DFT results

* PdTa2S4TeSe [Cm, no. 8]: MACE-MPA-0 (machine-learned potential) (remark: doubtful: it includes the strain energy of another functional's geometry) energy of mixing from PdTa2S4Se2 and PdTa2S4Te2 in the C2/m structure -2.191 meV/atom